HSE06 run on m-HfO₂, substitutional chromium impurity at the hafnium site, charge -2, spin 2, about C1 symmetry, nucleus: O with 3 Hf at 2.05 to 2.17 Å, 2.76 Å from the atom with the most spin finished: p-orbital spin population in the atom's PAW sphere = 0.011 electrons
HSE06 run on β-Ga2O3 (C2/m), N on O's site, charge +2, spin 1/2, on the O site with 3 Ga at a mean 1.91 Å, about C1 symmetry, nucleus: O with 3 Ga at 1.82 to 1.94 Å, 2.84 Å from the atom with the most spin finished: p-orbital spin population in the atom's PAW sphere = 0.015 electrons